DFT results

Task: estimate the MACE-MPA-0 (machine-learned potential) result for ScTa<sub>4</sub>Fe<sub>5</sub> [P4/mmm].
Answer: ΔE<sub>f</sub> -0.18 eV per atom